When In-for-Ga substitution at the NiAl/GaAs interface, NiAl(001) ∥ GaAs(001) (1.56×10¹⁴ cm⁻²) is calculated with r²SCAN (remark: an idealized interface; this method failed its lab check on Si and Ge), the segregation energy from bulk GaAs is -0.09 eV and the change in n-type Schottky barrier height (doped − undoped) is -0.01 eV.